Calculated properties

GGA-PBEsol run on O₃TlW [Pm3̄m] finished: theoretical density = 11.56 g/cm3, DOS at the Fermi level = 0.21 per eV per atom
r²SCAN run on Sr2AgBiS4 [Cmmm] finished: theoretical density = 5.11 g/cm3
r²SCAN run on Ca2Ga2As2S [P-3m1] finished: theoretical density = 4.15 g/cm3, energy relative to the most stable decomposition products = 2 meV atom⁻¹, cohesive energy = 3.90 eV per atom
vdW-DF3-opt2 run on CaClF₃Pb [P4/nmm] finished: theoretical density = 5.59 g/cm3, energy relative to the most stable decomposition products = 11 meV atom⁻¹
GGA-PBEsol run on CGe₂Sc₂Y₂ [I4/mmm] finished: theoretical density = 5.00 g/cm3, DOS at the Fermi level = 0.10 per eV per atom
optB86b-vdW run on 2H-tungsten sulfoselenide finished: theoretical density = 8.48 g/cm3, energy relative to the most stable decomposition products = 6 meV atom⁻¹
r2SCAN+rVV10 run on LiCa2LuSe4 [Cmmm] finished: theoretical density = 4.96 g/cm3, energy relative to the most stable decomposition products = 20 meV atom⁻¹, cohesive energy = 4.78 eV per atom
r²SCAN run on I₂O₄RbSb₃ [P1] finished: theoretical density = 4.66 g/cm3, energy relative to the most stable decomposition products = 72 meV atom⁻¹, cohesive energy = 3.48 eV per atom
r2SCAN+rVV10 run on Ag₂AsBaSn [I4mm] finished: theoretical density = 7.31 g/cm3, cohesive energy = 3.55 eV per atom, DOS at the Fermi level = 0.254 per eV per atom
GGA-PBEsol run on Li2CaSnS4 [Pmn21] finished: theoretical density = 2.69 g/cm3
r²SCAN run on AlSi₂Sr [P3̄m1] finished: theoretical density = 3.09 g/cm3, energy relative to the most stable decomposition products = 14 meV atom⁻¹, cohesive energy = 4.05 eV per atom, DOS at the Fermi level = 0.16 per eV per atom
r²SCAN run on GaGeSr₆ [Amm2] finished: theoretical density = 3.29 g/cm3, energy relative to the most stable decomposition products = 55 meV atom⁻¹, DOS at the Fermi level = 0.83 per eV per atom
r2SCAN+D4 run on antimony sulfobromide [P2₁/m] finished: theoretical density = 4.44 g/cm3; vs experiment: SbSBr (Pnma): density = 4.94 g/cm³ (298 K, X-ray)
r²SCAN run on gamma-CuTi-type AgZr finished: theoretical density = 8.26 g/cm3, energy relative to the most stable decomposition products = -27 meV atom⁻¹, cohesive energy = 4.40 eV per atom, DOS at the Fermi level = 0.55 per eV per atom
GGA-PBEsol run on BPtSr [P6̄m2] finished: theoretical density = 8.72 g/cm3, DOS at the Fermi level = 0.61 per eV per atom
r2SCAN+U run on FeLi₃Ni₅O₉ [C2/m] finished: theoretical density = 5.39 g/cm3, energy relative to the most stable decomposition products = 23 meV atom⁻¹
r²SCAN run on sodium hydroxide [Imm2] finished: theoretical density = 2.27 g/cm3, energy relative to the most stable decomposition products = 41 meV atom⁻¹, cohesive energy = 3.48 eV per atom; vs experiment: NaOH (Cmcm): density = 2.03 g/cm³, cohesive energy = 999.75 kJ/mol (298 K)
r²SCAN run on MgZn(O2)2 [P2/m] finished: theoretical density = 4.39 g/cm3, energy relative to the most stable decomposition products = 189 meV atom⁻¹, cohesive energy = 3.78 eV per atom
r2SCAN+rVV10 run on Ge(NH2)2 [P21] finished: theoretical density = 2.61 g/cm3, energy relative to the most stable decomposition products = 83 meV atom⁻¹, cohesive energy = 3.52 eV per atom
r²SCAN run on B₂Hg₂MgRh₅ [P4/mbm] finished: theoretical density = 11.62 g/cm3, energy relative to the most stable decomposition products = 145 meV atom⁻¹, cohesive energy = 4.43 eV per atom, DOS at the Fermi level = 0.35 per eV per atom
r2SCAN+rVV10 run on I₂InTl [R3̄m] finished: theoretical density = 5.71 g/cm3, energy relative to the most stable decomposition products = 39 meV atom⁻¹, cohesive energy = 2.54 eV per atom
r²SCAN run on B₂O₉W₂ [Pba2] finished: theoretical density = 4.50 g/cm3, energy relative to the most stable decomposition products = 49 meV atom⁻¹, cohesive energy = 6.50 eV per atom
r²SCAN run on Al₅Ca₅H₂Si₃ [R3m] finished: theoretical density = 2.19 g/cm3, cohesive energy = 3.54 eV per atom, DOS at the Fermi level = 0.265 per eV per atom
r²SCAN run on GeMgTh [I4/mmm] finished: theoretical density = 7.60 g/cm3, energy relative to the most stable decomposition products = -37 meV atom⁻¹, cohesive energy = 4.49 eV per atom, DOS at the Fermi level = 0.32 per eV per atom
LDA run on ordered PbTe₀.₅Se₀.₅ [R3̄m] finished: theoretical density = 8.62 g/cm3
r²SCAN run on PrAcO2Te [Pmmn] finished: theoretical density = 7.52 g/cm3, energy relative to the most stable decomposition products = 7 meV atom⁻¹
GGA-PBEsol run on In₂Pd₂Sr [P4/nmm] finished: theoretical density = 7.67 g/cm3, DOS at the Fermi level = 0.51 per eV per atom
r²SCAN run on AlLi₃Pd [R3̄m] finished: theoretical density = 3.47 g/cm3, cohesive energy = 2.87 eV per atom, DOS at the Fermi level = 0.31 per eV per atom
r2SCAN+rVV10 run on RbSO2F [P21/m] finished: theoretical density = 3.05 g/cm3, energy relative to the most stable decomposition products = 58 meV atom⁻¹, cohesive energy = 4.05 eV per atom
GGA-PBEsol run on RuSiY [Pnma] finished: theoretical density = 6.92 g/cm3, DOS at the Fermi level = 0.80 per eV per atom
r2SCAN+rVV10 run on RhReAs2Te2 [P21212] finished: theoretical density = 9.47 g/cm3, energy relative to the most stable decomposition products = 95 meV atom⁻¹, cohesive energy = 4.44 eV per atom
r²SCAN run on TiTa2C2 [R-3m] finished: theoretical density = 11.65 g/cm3, energy relative to the most stable decomposition products = -24 meV atom⁻¹, cohesive energy = 8.02 eV per atom, DOS at the Fermi level = 0.19 per eV per atom